Simulation summary

r2SCAN+D3(BJ)-ATM run on BiGaO3(11-20) slab (space group R-3), 5.2 Å thick finished: surface formation energy = 0.55 J/m^2
r2SCAN meta-GGA run on ordered PbSnS0.5Se1.5 (space group R-3m), neutral v_Sn, 32-atom simulation cell, with respect to the elemental phases finished: defect formation energy = 0.88 eV
DFT (PBEsol) run on Sc2N (space group I41/amd), (001) surface, 9.5 Å film finished: surface formation energy = 1.35 J/m^2
MACE-MPA-0 (machine-learned potential) run on ordered LaZn3Si0.5Ge0.5 (space group Amm2) finished: Hill-averaged shear modulus GH = 42.58 GPa, modulus of elasticity (Hill average) = 107.4 GPa, highest Gamma-point phonon wavenumber of the calculated cell = 312.1 cm-1, excess enthalpy over a mechanical mixture of I4mm LaZn3Si and I4mm LaZn3Ge = -0.006 meV/atom, Hill-averaged Poisson ratio = 0.261, aggregate compressional wave velocity VP = 4.489 km s⁻¹
DFT (PBEsol) run on Ca2Cu3(10-10) slab (space group P-3m1), 10.6 Å thick (remark: doubtful) finished: DOS near EF (about ±0.2 eV) = 0.625 states/eV per atom
r2SCAN meta-GGA run on ordered Rb0.8K0.2H(11-20) slab (space group R-3m), 6.2 Å thick finished: electron affinity χ = 0.71 eV
DFT-LDA run on Ti6RhCu(100) slab (space group I4/mmm), 6.4 Å thick finished: vacuum work function = 3.75 eV
r2SCAN meta-GGA run on Ge4Si11C (space group Cm), neutral v_Si (site 3 of 11), 32-atom simulation cell, with respect to the elemental phases (remark: doubtful: it includes the strain energy of another functional's geometry) finished: defect formation energy = 1.92 eV
HSE06 hybrid DFT run on SrNiAl2 (space group Cmcm) (remark: doubtful: it includes the strain energy of another functional's geometry) finished: formation energy = -0.45 eV atom⁻¹
TM run on Rb4SeTe (space group R-3m), (11-20) surface, 8.7 Å film finished: electron affinity χ = 1.95 eV
r2SCAN+D3(BJ) run on ordered Sc0.25In0.5Al0.25N(100) slab (space group I-4), 4.8 Å thick finished: IP = 4.39 eV
MACE-MPA-0 (machine-learned potential) run on Hf2FePdCu2Al2 (space group Pmm2), Au_Pd, 1 out of 4 finished: substitutional energy = 0.61 eV